Computed values

## Si2N2O/Si(001), Si dangling bond (backed by three Si, a centre of the Pb family) near the interface, 0.8 Å into the Si from interface 1, total charge 0, reaction: Si-H + HF → Si-F + H2
HSE06 results
remark: one path at one site in one model; an end point may not be fully relaxed; more than one step, with one saddle converged; not checked against measurements
reverse activation energy: 1.26 eV